First-principles data

Task: estimate the DD-PBE0 on HSE06 geometries result for an O monovacancy neighboring Al replacing Hf in polar orthorhombic HfO2 in Pca2_1 (charge +2, spin 1/2, on the O site with 4 Hf at a mean 2.18 Å, about C1 symmetry, nucleus: Hf with 7 O at 2.05 to 2.28 Å, 3.7 Å from the atom with the most spin) (remark: the electron may be partly the host's own).
Answer: Voronoi spin population of the atom -0.001 electrons